When Pmn21 TaIrTe4(001) on Im-3m Li(110) is calculated with r2SCAN+rVV10, the work of separation is 1.05 J/m², the shortest distance across is 2.58 Å and the contact potential is 1.22 eV.